| Compound | Symmetry | Functional | Result |
|---|---|---|---|
| AlRhZr | P-62m, no. 189 | DFT-r2SCAN | density of states at the Fermi energy 0.56 per eV per atom |
| C24H20Mn3N10O10 | P-1 | r²SCAN+rVV10 | magnetic moment 0.1 μ_B/atom |